DFT results

Au₄CdPd₇ in P1̄ / DFT (r2SCAN) (remark: on (001)) / potential of zero charge (r2SCAN) 0.57 V / double-layer capacitance (r2SCAN) 13.9 μF/cm²
PdSnSe2 in Pmn21, face: (1 0 1) / DFT (r2SCAN) (remark: on (101)) / potential of zero charge (r2SCAN) 0.24 V / double-layer capacitance (r2SCAN) 13.0 μF/cm²
Pd₂Rh in P3̄m1, face: (0 0 1) / DFT (r2SCAN) (remark: on (0001)) / potential of zero charge (r2SCAN) 0.24 V / double-layer capacitance (r2SCAN) 15.3 μF/cm²